DFT results

At the r2SCAN level, the (130) facet of CaAu2Si in P2_1/c, monoclinic shows an E_surf of 0.83 J/m^2.
According to LDA, Cu2GeTe3 (copper germanium telluride) in Imm2, orthorhombic (compare: mixture) has a volume in the local-density approximation of 25.37 Å3/atom and a LDA formation energy of -0.044 eV per atom. In experiments on Cu2GeTe3 (phase not stated), the formation enthalpy is -92 kJ/mol, or -0.159 eV/atom (298 K, EMF).
At the r2SCAN level, MgAu8Sn2 in Immm, orthorhombic shows a ρ of 14.40 g/cm^3, an energy relative to competing phases of 43 meV atom⁻¹, an E_coh of 3.39 eV per atom and a density of states at the Fermi level of 0.28 per eV per atom.
According to r2SCAN, the (0001) facet of Fe3InGe2 in P6/mmm, hexagonal has a non-dissociative H2O adsorption energy with the r2SCAN functional of -0.30 eV.
According to HSE06, TlAgGa2Al8S16 in I-4m2, tetragonal has a theoretical E_g of 2.96 eV.
At the r2SCAN level, RbYTe2 in P63/mmc shows a r2SCAN high-frequency relative permittivity of 5.72.
According to r2SCAN, Ca2Mg(PO4)2·2H2O in P-1 has a shear modulus μ of 52 GPa and a Young's modulus of elasticity of 131 GPa.
At the r2SCANh level, Mg24Al15SbN32 in P1, triclinic shows an E_f of -1.05 eV per atom.
At the r2SCAN level, Ni5SiB in Cc shows a net spin moment of 0.00 Bohr magnetons per atom.
At the r2SCAN, from the Fermi surface level, HfTa5C6 in C2/m, monoclinic shows a mean free-carrier plasma frequency ω_pl of 6.74 eV.
According to r2SCAN, Ba6Sm2CoAl3O15 in Cc, monoclinic (remark: 4f moments left out) has a net spin moment of 0.00 Bohr magnetons per atom.
At the r2SCAN level, Zr2NiAl3 in R-3m, rhombohedral shows a ρ of 5.38 g/cm^3, an energy relative to competing phases of 6 meV atom⁻¹, an E_coh of 5.10 eV per atom and a density of states at the Fermi level of 0.27 per eV per atom.